Computed values

amorphous hydrogenated silicon nitride (SiN:H) with 20 atomic percent hydrogen (simulation cell Si$_{44}$N$_{62}$H$_{26}$), one HF molecule, at the minimum-energy site of one simulation cell, centre 1.92 Å from the closest atom of the guest-free glass, closest contact H···N = 1.45 Å
functional: r2SCAN on r2SCAN+rVV10 geometries
remark: not checked against measurements; the glass is a bond-switching model; for the intact gas, which may also react with the glass
incorporation energy E$_{inc}$ (free-gas reference, negative means bound): -0.63 eV

a 6-atom Pt cluster on Pt(111), lowest flat-lying form
functional: r2SCAN+rVV10
remark: the program warned about an electronic state
minimum Pt–Pt distance within the cluster: 2.60 Å
nearest-neighbor distance to a surface Pt atom: 2.61 Å
Q$_{Bader}$ of the cluster: -0.20 e
net Hirshfeld spin moment of the cluster: 0.0 μ_B
cluster–support adhesion energy, E$_{adh}$ (gas-phase cluster fixed in the adsorbed geometry as reference, positive for binding): 13.73 eV

O/NiAl(110) with 1.1 O atoms nm⁻² adsorbed on the originally clean surface, reaction H2O(g) → O(surface) + H2(g), cell area 0.92 nm²
functional: r2SCAN+rVV10
remark: this method missed its lab check
ΔE$_{r}$ averaged over coverage from 0 to this value: -0.80 eV

beta-Si3N4 (P63/m), interstitial Fe, net spin 2 μB at charge -2 and 1 μB at charge -3
functional: HISS
remark: the same atoms are lower as another defect; may be a broken-symmetry spin state; such values missed their lab check
energy released on relaxing charge state -2 from the equilibrium geometry of charge state -3 to its own: 0.91 eV
Huang–Rhys factor S for relaxation in charge state -2 from the geometry of charge state -3: 23
1D effective phonon energy ħΩ, charge -2, -2/-3 CCD: 32 meV
energy released on relaxing charge state -3 from the equilibrium geometry of charge state -2 to its own: 0.82 eV
Huang–Rhys factor S for relaxation in charge state -3 from the geometry of charge state -2: 21
1D effective phonon energy ħΩ, charge -3, -2/-3 CCD: 32 meV

O segregated to the coincidence interface between Cu(111) and Ru(0001), 13:12 surface-cell matching with a 16.1° twist, ruthenium strained in plane by -2.7% and -2.7%, one interstitial solute per 0.72 nm² at its most stable site
functional: r2SCAN meta-GGA
remark: not checked against measurements; an idealized interface, with no sites tried inside the Ru
E$_{seg}$ vs. interstitial solute in bulk Cu (E$_{seg}$ < 0: segregation favored): -0.81 eV

gaseous GeCl4(NMe3), name: tetrachloro(trimethylamine)germanium
functional: binary-encounter-Bethe (BEB) theory on Hartree-Fock orbitals with an ωB97M-V threshold
remark: not checked against measurements
k$_{iz}$ (Maxwellian, T$_{e}$ = 2 eV): 4e-16 m³/s
k$_{iz}$ (Maxwellian, T$_{e}$ = 3 eV): 3.9e-15 m³/s
k$_{iz}$ (Maxwellian, T$_{e}$ = 5 eV): 2.9e-14 m³/s
k$_{iz}$ (Maxwellian, T$_{e}$ = 10 eV): 1.6e-13 m³/s

NH$_{2}$ adsorbed on bare wurtzite-phase ZnO(10$\bar{1}$0), non-dissociative adsorption, θ = 0.75 nm⁻²
functional: r2SCAN+rVV10
remark: a self-trapped state could be lower; the gap nearly closes, so it's sensitive to the cell and method
nonlocal dispersion contribution to the adsorption energy: -0.11 eV
ZPE change on adsorption: 0.20 eV
maximum harmonic frequency of the adsorbate: 3566 cm⁻¹

amorphous In-Ga-Zn oxide (In:Ga:Zn = 4:2:3), H atom (neighbours Ga at 1.58 Å (which has 3 O), Zn at 1.96 Å (3 O); nearest O at 2.59 and 2.81 Å) at an O vacancy holding one H (charge +1; as H on metal; the missing O was bonded to 1 In, 1 Ga and 2 Zn; nearest metals Ga at 1.7 Å, Zn at 2.1 Å, In at 2.5 Å, Zn at 2.8 Å and Zn at 3.5 Å)
functional: HSE06 on r2SCAN geometries
remark: such values missed their lab check, which had only other elements; a learned potential made the glass
²H quadrupole coupling C_Q (eQV_zz/h): 0.073 MHz
electric-field-gradient (EFG) asymmetry η: 0.27

gaseous WSCl, name: chlorosulfidotungsten
functional: CCSD(T)//ωB97X-D3(BJ)
remark: not checked against measurements
adiabatic ionization energy (AIE): 8.26 eV
vertical electron affinity (VEA): 1.98 eV

monoclinic HfO$_{2}$, nitrogen-calcium pair (NO–CaHf), defect charge 0, O site with CN = 3, C1 point symmetry
functional: r2SCAN meta-GGA
N–O bond length at the defect: 1.383 Å
net spin magnetic moment: 1 μ_B

N$_{2}$(ads) → 2 N(ads) on Ru(10$\bar{1}$5)
functional: harmonic transition-state theory on RPBE//rev-vdW-DF2
log10 of the forward rate constant in s⁻¹ at 200 °C: 7.4
log10 of the forward rate constant in s⁻¹ at 300 °C: 8.4
log10 of the forward rate constant in s⁻¹ at 400 °C: 9.1
log10 of the reverse rate constant in s⁻¹ at 300 °C, per site at unit coverages: -3.2
log₁₀ of the surface reaction probability per collision from the gas phase at 300 °C: -7.5

the gas-phase dissociative ionization e⁻ + RhMeF2 → RhMeF + F⁺ + 2 e⁻
functional: B2GP-PLYP-D3(BJ)//ωB97X-D3(BJ)
remark: not checked against measurements
thermodynamic threshold energy at 0 K: 21.34 eV

a-InGaO (In:Ga = 1:5), In atom (bonded to 5 O; 3.37 Å from the defect) at an O vacancy holding one H (charge -1; as H on metal; the missing O was bonded to 3 Ga; nearest metals Ga at 2.1 Å, Ga at 2.2 Å, Ga at 2.3 Å, Ga at 3.1 Å and Ga at 3.7 Å)
functional: LAK on r2SCAN geometries
remark: such values missed their lab check, which had only other elements; a learned potential made the glass; metals trap two of the electrons, and in HSE06 such forms are almost never as stable as charge +1; includes a lasting rearrangement of the glass; the sign means little, as η is near 1
indium-115 quadrupolar coupling C_Q: 205 MHz

Langmuir–Hinshelwood step RuF* + H* → Ru* + HF* on Al-terminated RuAl(100)
functional: r2SCAN+rVV10//rev-vdW-DF2
remark: the same calculation in rev-vdW-DF2 missed its lab check; an earlier saddle may be higher
E$_{act}$ vs. separately adsorbed reactants: 1.20 eV

gaseous BH2, name: boron dihydride
functional: B2GP-PLYP-D3(BJ)//ωB97X-D3(BJ)
adiabatic ionization energy (AIE): 8.21 eV

orthorhombic YSi (Cmcm), 0.2 atomic percent excess yttrium
functional: PBEsol + dilute-defect thermodynamics
remark: the same calculation in r2SCAN missed its lab check on diffusion in compounds
apparent activation energy for b-axis diffusion at 300 °C, Y interstitial mechanism, formation plus migration: 5.98 eV

gaseous GaCl3(NMe3)⁻, doublet, anion of: trichloro(trimethylamine)gallium
functional: ωB97X-D3(BJ)
center–ligand internuclear distance R(Ga–Cl): 2.393 Å
d(Ga–N): 2.262 Å
minimum Cl-Ga-Cl angle: 119 °
maximum Cl–Ga–Cl valence angle: 120 °
θ_Cl-Ga-N: 88 °

gas-phase dissociation Ti(OiPr)2 → Ti(OiPr) + OiPr
functional: ωB97M-V//ωB97X-D3(BJ)
remark: not checked against measurements; a ground state's spin is unsure
BDE at 0 K: 4.96 eV

unimolecular decomposition of WCl$_{2}$(g) to WCl(g) and Cl(g)
functional: CCSD(T)//ωB97X-D3(BJ)
remark: not checked against measurements; a ground state's spin is unsure
BDE at 0 K: 4.48 eV

hexagonal GaN (P6$_{3}$mc), B_Ga at the perfect basal screw dislocation, Burgers vector 1/3⟨11-20⟩, line along ⟨11-20⟩, core structure: shuffle set, in the middle of a six-membered ring, one defect per 12.7 Å of line
functional: HSE06 on r2SCAN geometries
remark: the same calculation in r2SCAN missed its lab check in Si
E$_{b}$ to the dislocation (E$_{b}$ > 0 attractive), E$_{F}$ − E$_{VBM}$ = 0.16 eV: 2.41 eV
E$_{b}$ to the dislocation (E$_{b}$ > 0 attractive), E$_{F}$ − E$_{VBM}$ = 2.98 eV: 1.43 eV

dissociation step O$_{2}$(a) → 2 O(a) over Ir(111) with an adlayer of 2.9 PF$_{3}$ per nm², A = 1.03 nm²
functional: harmonic transition-state theory on r2SCAN+rVV10//rev-vdW-DF2
remark: the same calculation in rev-vdW-DF2 missed its lab check on clean surfaces' barriers
log10 of the forward rate constant in s⁻¹ at 200 °C: 10.8
log10 of the forward rate constant in s⁻¹ at 300 °C: 11.2
log10 of the forward rate constant in s⁻¹ at 400 °C: 11.5
log10 of the reverse rate constant in s⁻¹ at 300 °C, per site at unit coverages: -9.9

solid Ti(C7H7)(C5H4Me) (C7H7 has SMILES C1=CC=C[CH-]C=C1), molecular crystal, space group P21/c, Z = 4 in the primitive cell, hypothetical structure based on the Zr analogue
functional: rev-vdW-DF2
remark: this method missed its lab check on differences between like compounds; probably too high, as the crystal has no thermal expansion or disorder; a very soft mode may overstate the entropy and pressure
entropy of sublimation at 298 K and 1 bar: 201 J/(mol K)

clean Mo(110), reaction Ru(EtCp)2 → Ru(EtCp)* + EtCp* (Ru(EtCp)2 = bis(ethylcyclopentadienyl)ruthenium) at a full inhibitor layer of 3-hexyne (bound by hexyne → C6H9* + ½ H2; 3.3 per nm²), at a gas pressure of 10 Pa, in a 1.54 nm² simulation cell
functional: transition-state theory on optB88-vdW//r2SCAN+rVV10
remark: not checked against measurements; from a constrained structure, not a true saddle; the final products' energy is unknown; the inhibitors move aside, over an unknown barrier; with estimated vibrations
log10 of the net rate per site in s⁻¹ at 150 °C, ignoring competing reactions: -64.4
log10 of the net rate per site in s⁻¹ at 250 °C, ignoring competing reactions: -52.4
log10 of the net rate per site in s⁻¹ at 350 °C, ignoring competing reactions: -44.2

two-atom system of uncharged B and Kr in free space, lowest-lying state found, classical elastic scattering, repulsive part of the interaction, vs. relative kinetic energy
functional: scalar-relativistic ωB97M-V
remark: not checked against measurements
diffusion cross section at 100 eV: 2.53 Å²
diffusion cross section at 300 eV: 1.32 Å²
diffusion cross section at 1000 eV: 0.569 Å²
diffusion cross section at 3000 eV: 0.229 Å²

the gas-phase reaction Hf(CH3O)3Cp + SiF(OH)(OSiH3)2 → Hf(OSiF(OSiH3)2)(CH3O)2Cp + CH3OH, second reactant: a molecular model of a silanol beside a fluoride; surface modeled: silica
functional: PW6B95-D3(BJ)//ωB97X-D3(BJ)
remark: not checked against measurements
ΔH$_{rxn}$ at 298 K: -43.6 kJ/mol

two-atom system of uncharged H and Ni in free space, lowest-energy state found, with respect to the isolated atoms
functional: scalar-relativistic CCSD(T)
remark: not checked against measurements
energy relative to the separated atoms at R = 0.6 Å: 29.92 eV
energy relative to the separated atoms at R = 0.7 Å: 15.93 eV
energy relative to the separated atoms at R = 0.8 Å: 8.030 eV
energy relative to the separated atoms at R = 0.9 Å: 3.331 eV
energy relative to the separated atoms at R = 1 Å: 0.511 eV

Ta(NtBu)(NEtMe)3 adsorbed on bare Cu(111), non-dissociative adsorption, θ = 0.67 nm⁻²
functional: r2SCAN+rVV10
remark: this method missed its lab check
adsorbate binding energy E$_{b}$ (more negative = stronger binding): -2.05 eV

gas-phase dissociation Nb(NMe2)2 → Nb(NMe2) + NMe2
functional: B2GP-PLYP-D3(BJ)//ωB97X-D3(BJ)
remark: not checked against measurements
BDE at 0 K: 3.70 eV

tetragonal rutile SnO$_{2}$, oxygen interstitial (O$_{\mathrm{i}}$), charge 0, atom: O with 1 O at 1.50 Å and 2 Sn at 2.04 to 2.20 Å, part of the defect
functional: HSE06 ΔSCF on r2SCAN geometries
remark: such values missed their lab check
O 1s core-level binding energy shift from the defect-free crystal: 1.66 eV

amorphous oxide with a metal composition of In:Ga:Zn = 3:1:2, O atom (bonded to 4 In at 2.10 to 2.32 Å), undefected host, quenched structure no. 7
functional: r2SCAN meta-GGA
remark: such values missed their lab check; a learned potential made the glass; the sign means little, as η is near 1
nuclear quadrupole coupling constant C_Q of ¹⁷O: -1.79 MHz
electric-field-gradient (EFG) asymmetry η: 0.93

InGaZnO4 (P2/m), interstitial O next to interstitial O, Ga and Zn ordered in rows, charge -2, on the O site with 2 Ga at 1.89 to 1.90 Å and 2 Zn at 1.99 to 2.34 Å, atom: Ga with 6 O at 1.85 to 2.25 Å, 1.9 Å from the defect
functional: r2SCAN ΔSCF
remark: such values missed their lab check, which had only other elements
Ga 2p core-level binding energy shift from the defect-free crystal: -1.35 eV
initial-state Ga 2p binding-energy shift with respect to the pristine crystal: -1.35 eV
final-state contribution to the Ga 2p core-level shift relative to the perfect crystal: 0.00 eV

quartz (SiO$_{2}$) (P3$_{2}$21), phosphorus substitutional on silicon (PSi), charge +1, atom: Si with 4 O at 1.60 to 1.67 Å, 3.1 Å from the defect
functional: r2SCAN meta-GGA
ground-state partial charge on silicon from Bader analysis: 3.23 e
shift in the QTAIM atomic charge of Si from its value in the defect-free crystal: 0.00 e